First-principles data

CsTiBr3 (space group P6_3/mmc, hexagonal)
functional: PBE
net magnetic moment: 0.3 μB per atom

GeSb2S2Te2 (space group R3m, rhombohedral)
functional: LDA
bulk modulus: 48 GPa

Bi2Sb2Se3Te3 (space group Cm, monoclinic), 2D slab, 1L nanosheet
functional: SevenNet-l3i5+D3(BJ) (machine-learned potential)
cleavage energy: 0.4 J/m²

wurtzite aluminum arsenide (10-10) (space group P6_3mc, hexagonal), 10.5 Å thin film
functional: PBE
mean distance to the nearest neighbour: 2.442 Å
distance between the film's outermost nuclei: 8.690 Å
shortest distance between two atoms: 2.376 Å

titanium dioxide, (001)-oriented film, around 9 Å in thickness
functional: TPSS
electron affinity: 3.9 eV

TaSn2S5Te, sheet
functional: r2SCAN
density of states within about 0.4 eV of the Fermi level: 0.213 states/eV per atom

face-centered cubic cobalt (110), 6.2 Å thin film
functional: EAM (force field)
surface energy: 2.7 J/m²
expt.: Co (Fm-3m): mean surface energy = 2.282 J/m² (high temperature, near melting point)

VPt2, (001)-oriented film, around 13 Å in thickness
functional: r²SCAN+rVV10
density of states within about 0.2 eV of the Fermi level: 1.101 states/eV per atom

PtIrGeSi (100) (space group Pmn2_1, orthorhombic), 3.6 Å thin film
functional: PET-OMAD-S (machine-learned potential)
surface energy: 1.3 J/m²

AgInS2 (space group Pna21), (010) surface, 8.2 Å film
functional: r2SCAN
ionization potential: 6.1 eV

NbMoSe4 (space group P-6m2, hexagonal), V_Se^{×} defect (next to 3 Mo), supercell of 24 atoms
functional: r²SCAN+D3(BJ)
density of states within about 0.4 eV of the Fermi level: 0.451 states/eV per atom

ordered Si3.5Ge0.5C3 (space group Imm2, orthorhombic), In_Si defect (site 3 of 4), 7.14% In doping
functional: PBE+D3
remark: doubtful: the k-mesh, or the interpolation on it, may be too coarse
density of states within about 0.4 eV of the Fermi level: 0.032 states/eV per atom

phenacite-type germanium nitride (0001), 4.6 Å thin film
functional: PBEsol
ionization potential: 6.1 eV

ordered AlP0.8As0.2 (space group R3m, rhombohedral), V_Al^{×} defect (site 2 of 5), supercell of 70 atoms
functional: r²SCAN+rVV10
remark: doubtful: the moment doesn't fit the electron count, so bands are partly filled on this k-mesh
net spin moment of the cell: 1.222 μB
largest spin moment on one atom: 0.342 μB

YCI, Lu_Y defect in a sheet, 1/8 substitution
functional: PET-OMat-S (machine-learned potential)
substitution energy: 0.3 eV

ordered W0.875Mo0.125 (space group C2/m, monoclinic), Zr_W defect (site 3 of 4), 1/21 substitution
functional: LAK
remark: doubtful: it includes the strain energy of another functional's geometry
substitution energy: 0.3 eV

SrCaTi2O6 (space group I-42m, tetragonal)
functional: PBEsol
lattice constant a: 5.413 Å
lattice constant c: 7.813 Å

GaAlO3 (space group R-3), (0001) surface, 8.8 Å film
functional: LDA
remark: doubtful: it includes the strain energy of another functional's geometry
surface energy: 1.3 J/m²

monoclinic HfO2 (space group P21/c), N substituting for O (4-fold site), 1 in 16
functional: PBEsol
net spin moment of the cell: 1 μB
largest spin moment on one atom: 0.503 μB

Nb3Mo4 (110) (space group C2/m, monoclinic), 8.7 Å thin film
functional: PET-MAD-S 1.6 (machine-learned potential)
surface energy: 2.8 J/m²

In2Ga2AlP5 (11-20) (space group R3m, rhombohedral), 8.0 Å thin film
functional: PBE
ionization potential: 5.4 eV

ZrTa2Nb3N6 (space group Pm, monoclinic)
functional: PBEsol
lattice constant a: 2.983 Å
lattice constant b: 5.512 Å
lattice constant c: 7.903 Å
density: 10.62 g/cm³
mean distance to the nearest neighbour: 2.183 Å
mean distance from Zr to its 6 nearest neighbours: 2.255 Å

La2Pd5Au5 (space group P-3m1), Zr substituting for La, 1 in 6
functional: PBE
substitution energy: 1.8 eV

HfSi4C5 (100) (space group I-4, tetragonal), 3.5 Å thin film
functional: PBEsol
surface energy: 2.7 J/m²